{"compound": "O vacancy at the 180° domain wall on (010) in polar orthorhombic (Pca2₁) Hf0.5Zr0.5O2", "system": "tetragonal pattern maintained, in-register polar layers, cation planes alternating along the c axis, defect charge 0, position (0.25, 0.75, 0.25) in nonpolar parent coordinates, O site with CN = 3, DW area per defect 53 Å²", "method": "LDA on r2SCAN+rVV10 geometries", "remark": "not checked against measurements", "binding energy of the defect to the domain wall, positive for attraction [eV]": 0.053, "absolute value of the defect energy difference between the two domains [eV]": 0.007}